First-principles data

Compound & Space group & System & Functional & Result \\
\hline
Y3AsTe2 & C2/m & - & r2SCAN+rVV10 & elongation of the equilibrium shape 1.02; flatness of the equilibrium shape 1.001; share of the equilibrium shape on its main form of face 66 %; mean surface energy of the equilibrium shape 0.70 J/m²; formation energy of a 5 nm particle -1.527 eV per atom; sphericity of the equilibrium shape 0.81 \\
ZrTe₅ (zirconium pentatelluride) & Cmcm, #63 & (0 1 0) surface plane & r2SCAN+D4 & work function 4.39 eV \\